Crystal; Symmetry; Method; Magnetic moment [μB/atom]
CoPd3In2Se6; P-3m1; r²SCAN; 0.00